First-principles data

According to rev-vdW-DF2, single Cr atom on freestanding 1H-TaS₂ monolayer with an S divacancy formed by removing the top and bottom S atoms of one column (remark: the same calculation in r2SCAN+rVV10 missed its lab check) has an adsorption energy at the most stable site, relative to the isolated atom (positive = bound) of 3.31 eV, a transition-state energy relative to the isolated atom, for passage through the sheet of -1.38 eV, a formation energy at the most stable site, referenced to bulk Cr of 1.03 eV, an energy change on moving one Cr atom from the bulk to the transition state for crossing the sheet of 2.96 eV, a ΔE_min (ref. adatom on pristine sheet) of 0.33 eV and an energy at the top of the pass-through path measured from the adatom state on the pristine monolayer of 2.26 eV.
At the RPBE on r2SCAN+rVV10 geometries level, one Pd atom on free-standing monolayer 1H-WSe2 with O in place of one Se of the upper face (remark: the same calculation in r2SCAN+rVV10 missed its lab check) shows an adsorption energy at the most stable site, relative to the isolated atom (positive = bound) of 1.19 eV, a transition-state energy relative to the isolated atom, for passage through the sheet of 2.83 eV, a ΔE_min (ref. adatom on pristine sheet) of -0.03 eV and an energy at the top of the pass-through path measured from the adatom state on the pristine monolayer of 4.00 eV.
At the RPBE on r2SCAN+rVV10 geometries level, isolated Ag atom on substrate-free 1H-MoS₂ single layer with two side-by-side through-thickness S divacancies (remark: the same calculation in r2SCAN+rVV10 missed its lab check; a lower state that displaces an atom of the sheet isn't counted) shows an adsorption energy at the most stable site, relative to the isolated atom (positive = bound) of 1.73 eV and a ΔE_min (ref. adatom on pristine sheet) of -1.57 eV.
At the RPBE on r2SCAN+rVV10 geometries level, single Ir atom on freestanding 1T-TiS₂ monolayer with one S vacancy in the top S layer (remark: the same calculation in r2SCAN+rVV10 missed its lab check) shows an adsorption energy at the most stable site, relative to the isolated atom (positive = bound) of 5.12 eV, a transition-state energy relative to the isolated atom, for passage through the sheet of -3.52 eV, a ΔE_min (ref. adatom on pristine sheet) of -0.42 eV and an energy at the top of the pass-through path measured from the adatom state on the pristine monolayer of 1.18 eV.
At the HSE06+rVV10 on r2SCAN+rVV10 geometries level, a lone Cs atom on a free-standing graphene membrane with a divacancy, 4 of its perimeter carbon atoms being replaced by O (remark: the same calculation in r2SCAN+rVV10 missed its lab check) shows an adsorption energy at the most stable site, relative to the isolated atom (positive = bound) of 2.03 eV, a transition-state energy relative to the isolated atom, for passage through the sheet of 4.30 eV, a ΔE_min (ref. adatom on pristine sheet) of -0.38 eV and an energy at the top of the pass-through path measured from the adatom state on the pristine monolayer of 5.96 eV.
At the RPBE on rev-vdW-DF2 geometries level, one cadmium atom on an unsupported 1H-phase TaS₂ monolayer with one sulfur vacancy on the upper side (remark: the same calculation in r2SCAN+rVV10 missed its lab check) shows an adsorption energy at the most stable site, relative to the isolated atom (positive = bound) of 0.46 eV, a transition-state energy relative to the isolated atom, for passage through the sheet of 3.64 eV, a ΔE_min (ref. adatom on pristine sheet) of -0.45 eV and an energy at the top of the pass-through path measured from the adatom state on the pristine monolayer of 3.65 eV.
At the rev-vdW-DF2 on r2SCAN+rVV10 geometries level, one Cr atom on free-standing pristine monolayer InSe (remark: the same calculation in r2SCAN+rVV10 missed its lab check) shows an adsorption energy at the most stable site, relative to the isolated atom (positive = bound) of 1.74 eV.
According to RPBE on r2SCAN+rVV10 geometries, single Al atom on free-standing ML 1T-PtSe₂ with a top-bottom Se vacancy pair at the shortest possible separation (remark: the same calculation in r2SCAN+rVV10 missed its lab check) has an adsorption energy at the most stable site, relative to the isolated atom (positive = bound) of 4.00 eV, a transition-state energy relative to the isolated atom, for passage through the sheet of -3.27 eV, a ΔE_min (ref. adatom on pristine sheet) of -2.55 eV and an energy at the top of the pass-through path measured from the adatom state on the pristine monolayer of -1.82 eV.
At the DFT-r2SCAN level, the Ga-In complex formed by replacing two Ag atoms with one Ga and one In in cubic metallic silver in Fm3̄m, no. 225 (108-atom host supercell) (remark: this method missed its lab check on indium's pairs in Cu and Ag) shows a maximum binding energy among the configurations examined (attraction positive) of 0.006 eV.
According to r2SCAN+rVV10, single Ti adatom on a free-standing pristine GaSe monolayer (remark: this method missed its lab check; a lower state that displaces an atom of the sheet isn't counted) has an adsorption energy at the most stable site, relative to the isolated atom (positive = bound) of 2.47 eV and a formation energy at the most stable site, referenced to bulk Ti of 2.41 eV.
According to r2SCAN+rVV10, Zn single atom on defective free-standing 1H-WS₂ monolayer with a four-atom vacancy (1 W + 3 neighbouring S) cut from the upper side (remark: this method missed its lab check) has an adsorption energy at the most stable site, relative to the isolated atom (positive = bound) of 1.72 eV, a transition-state energy relative to the isolated atom, for passage through the sheet of -1.55 eV, a formation energy at the most stable site, referenced to bulk Zn of -0.04 eV, an energy change on moving one Zn atom from the bulk to the transition state for crossing the sheet of 0.13 eV, a ΔE_min (ref. adatom on pristine sheet) of -1.55 eV and an energy at the top of the pass-through path measured from the adatom state on the pristine monolayer of -1.38 eV.
At the rev-vdW-DF2 on r2SCAN+rVV10 geometries level, single Sb atom on freestanding 1T-SnS₂ monolayer with one S vacancy in the top S layer (remark: the same calculation in r2SCAN+rVV10 missed its lab check) shows an adsorption energy at the most stable site, relative to the isolated atom (positive = bound) of 2.33 eV, a transition-state energy relative to the isolated atom, for passage through the sheet of -0.39 eV, a ΔE_min (ref. adatom on pristine sheet) of -0.99 eV and an energy at the top of the pass-through path measured from the adatom state on the pristine monolayer of 0.95 eV.
According to rev-vdW-DF2 on r2SCAN+rVV10 geometries, a single carbon atom on a suspended graphene membrane with one six-membered ring removed and the 6 pore-rim atoms replaced by nitrogen (remark: barely checked against measurements) has an adsorption energy at the most favorable site (isolated-atom reference, positive if exothermic) of 4.42 eV.
At the PBEsol on rescaled r2SCAN geometries level, the defect pair formed by two off-centre O-on-Ni substitutionals in cubic nickel monoaluminide in Pm3̄m, no. 221 (CsCl-type, 108-site supercell, O–O separation 2.36 Å, lattice-site separation 2.86 Å, 2 common host neighbors, one O coordinated to 4 Al, the other to 4 Al and 1 Ni) (remark: not checked against measurements; may include binding to the vacancy beside O; the interaction reaches far, so further shells and periodic images may matter) shows a binding energy of the complex (positive if association is favoured) of 0.700 eV.
At the rev-vdW-DF2 on r2SCAN+rVV10 geometries level, one Na atom on free-standing graphene with a six-atom hole (one ring) whose 6 rim atoms each carry one F (remark: the same calculation in r2SCAN+rVV10 missed its lab check) shows an adsorption energy at the most stable site, relative to the isolated atom (positive = bound) of 1.46 eV, a transition-state energy relative to the isolated atom, for passage through the sheet of -1.16 eV, a ΔE_min (ref. adatom on pristine sheet) of -0.75 eV and an energy at the top of the pass-through path measured from the adatom state on the pristine monolayer of -0.45 eV.
At the HSE06+rVV10 on r2SCAN+rVV10 geometries level, free-standing h-BN monolayer with one B vacancy and one Cu adatom, at 6% biaxial tensile strain (remark: the same calculation in r2SCAN+rVV10 missed its lab check) shows an adsorption energy at the most stable site, relative to the isolated atom (positive = bound) of 6.31 eV, a transition-state energy relative to the isolated atom, for passage through the sheet of -6.12 eV, a ΔE_min (ref. adatom on pristine sheet) of -5.96 eV and an energy at the top of the pass-through path measured from the adatom state on the pristine monolayer of -5.77 eV.
At the DFT-r2SCAN level, the complex of an interstitial O atom and a substitutional P_Al defect in cubic aluminium in Fm3̄m, no. 225 (108-site cell, d_pair = 4.57 Å, 1 host neighbor in common, CN(O–Al) = 4) (remark: not checked against measurements) shows a binding energy of the complex (positive if association is favoured) of 0.022 eV.
According to DFT-r2SCAN, the H–H interstitial–interstitial complex in hexagonal elemental ruthenium in P6₃/mmc, no. 194 (96-atom host supercell) (remark: not checked against measurements) has a maximum binding energy among the configurations examined (attraction positive) of 0.006 eV.
At the RPBE on r2SCAN+rVV10 geometries level, single Nb atom on unsupported graphene with a six-carbon pore, one hexagon in size, whose 6 pore-edge atoms are substituted by O (remark: the same calculation in r2SCAN+rVV10 missed its lab check) shows an adsorption energy at the most stable site, relative to the isolated atom (positive = bound) of 0.78 eV and a ΔE_min (ref. adatom on pristine sheet) of -0.06 eV.
According to r2SCAN+rVV10, one iron atom on an unsupported, defect-free monolayer of 1T-ZrS₂ (remark: this method missed its lab check) has an adsorption energy at the most stable site, relative to the isolated atom (positive = bound) of 3.97 eV, a transition-state energy relative to the isolated atom, for passage through the sheet of -1.16 eV, a formation energy at the most stable site, referenced to bulk Fe of 0.91 eV and an energy change on moving one Fe atom from the bulk to the transition state for crossing the sheet of 3.73 eV.
According to r2SCAN+rVV10, one Ni atom on free-standing monolayer 1T-SnS2 with two S vacancies, one in each face and as close as they can be (remark: this method missed its lab check) has an adsorption energy at the most stable site, relative to the isolated atom (positive = bound) of 4.94 eV, a transition-state energy relative to the isolated atom, for passage through the sheet of -3.28 eV, a formation energy at the most stable site, referenced to bulk Ni of -0.10 eV, an energy change on moving one Ni atom from the bulk to the transition state for crossing the sheet of 1.57 eV, a ΔE_min (ref. adatom on pristine sheet) of -0.58 eV and an energy at the top of the pass-through path measured from the adatom state on the pristine monolayer of 1.09 eV.
According to rev-vdW-DF2 on r2SCAN+rVV10 geometries, a lone Sn adatom on suspended monolayer graphene with a Stone-Wales defect (remark: the same calculation in r2SCAN+rVV10 missed its lab check) has an adsorption energy at the most stable site, relative to the isolated atom (positive = bound) of 1.37 eV, a transition-state energy relative to the isolated atom, for passage through the sheet of 5.13 eV, a ΔE_min (ref. adatom on pristine sheet) of -0.90 eV and an energy at the top of the pass-through path measured from the adatom state on the pristine monolayer of 5.60 eV.
At the RPBE on rescaled r2SCAN geometries level, the B-H pair (interstitial B and interstitial H) in Cu in Fm-3m (108-site supercell, 2.73 Å apart, sharing 2 host neighbours, B beside 6 Cu, H beside 6 Cu) (remark: not checked against measurements; the lone B has another site of nearly the same energy) shows a binding energy of the complex (positive if association is favoured) of -0.038 eV.
At the rev-vdW-DF2 on r2SCAN+rVV10 geometries level, a single Li atom on free-standing 1H-MoS₂ monolayer with a double O_S substitution at one S column (remark: the same calculation in r2SCAN+rVV10 missed its lab check) shows an adsorption energy at the most stable site, relative to the isolated atom (positive = bound) of 2.18 eV, a transition-state energy relative to the isolated atom, for passage through the sheet of 3.36 eV, a ΔE_min (ref. adatom on pristine sheet) of -0.45 eV and an energy at the top of the pass-through path measured from the adatom state on the pristine monolayer of 5.09 eV.
According to rev-vdW-DF2 on r2SCAN+rVV10 geometries, one Mn atom on free-standing monolayer h-BN with a single B vacancy, at 2% biaxial tension (remark: the same calculation in r2SCAN+rVV10 missed its lab check) has an adsorption energy at the most stable site, relative to the isolated atom (positive = bound) of 8.39 eV and a transition-state energy relative to the isolated atom, for passage through the sheet of -7.85 eV.
According to rev-vdW-DF2 on r2SCAN+rVV10 geometries, one Ca atom adsorbed on free-standing monolayer h-BN with a six-atom (one-ring) hole whose 6 rim atoms are each capped by one H (remark: the same calculation in r2SCAN+rVV10 missed its lab check) has an adsorption energy at the most stable site, relative to the isolated atom (positive = bound) of 0.21 eV, a transition-state energy relative to the isolated atom, for passage through the sheet of 1.27 eV, a ΔE_min (ref. adatom on pristine sheet) of 0.00 eV and an energy at the top of the pass-through path measured from the adatom state on the pristine monolayer of 1.47 eV.
At the r2SCAN+rVV10 level, free-standing h-BN monolayer with one B vacancy and one Cr adatom, at 2% biaxial tensile strain (remark: this method missed its lab check) shows an adsorption energy at the most stable site, relative to the isolated atom (positive = bound) of 9.20 eV, a transition-state energy relative to the isolated atom, for passage through the sheet of -7.93 eV, a formation energy at the most stable site, referenced to bulk Cr of -5.45 eV and an energy change on moving one Cr atom from the bulk to the transition state for crossing the sheet of -4.18 eV.
At the HSE06+rVV10 on r2SCAN+rVV10 geometries level, single Sr adatom on a free-standing pristine GaS monolayer (remark: the same calculation in r2SCAN+rVV10 missed its lab check) shows an adsorption energy at the most stable site, relative to the isolated atom (positive = bound) of 1.61 eV and a transition-state energy relative to the isolated atom, for passage through the sheet of 1.57 eV.
According to rev-vdW-DF2 on r2SCAN+rVV10 geometries, one Mo atom on free-standing pristine monolayer 1H-MoS2 (remark: the same calculation in r2SCAN+rVV10 missed its lab check; a lower state that displaces an atom of the sheet isn't counted) has an adsorption energy at the most stable site, relative to the isolated atom (positive = bound) of 2.47 eV.
At the RPBE on r2SCAN+rVV10 geometries level, a single Zn atom on free-standing graphene with a one-ring six-atom hole (remark: the same calculation in r2SCAN+rVV10 missed its lab check) shows an adsorption energy at the most stable site, relative to the isolated atom (positive = bound) of 3.09 eV and a ΔE_min (ref. adatom on pristine sheet) of -3.18 eV.
According to RPBE on r2SCAN+rVV10 geometries, a lone Sc atom on a free-standing graphene membrane with a divacancy, 4 of its perimeter carbon atoms being replaced by O (remark: the same calculation in r2SCAN+rVV10 missed its lab check) has an adsorption energy at the most stable site, relative to the isolated atom (positive = bound) of 3.77 eV, a transition-state energy relative to the isolated atom, for passage through the sheet of -2.70 eV, a ΔE_min (ref. adatom on pristine sheet) of -2.91 eV and an energy at the top of the pass-through path measured from the adatom state on the pristine monolayer of -1.84 eV.
According to rev-vdW-DF2 on r2SCAN+rVV10 geometries, one Rh atom on free-standing monolayer 1H-MoS2 with Re in place of one Mo (remark: the same calculation in r2SCAN+rVV10 missed its lab check) has an adsorption energy at the most stable site, relative to the isolated atom (positive = bound) of 4.50 eV, a transition-state energy relative to the isolated atom, for passage through the sheet of -0.33 eV, a ΔE_min (ref. adatom on pristine sheet) of -1.21 eV and an energy at the top of the pass-through path measured from the adatom state on the pristine monolayer of 2.95 eV.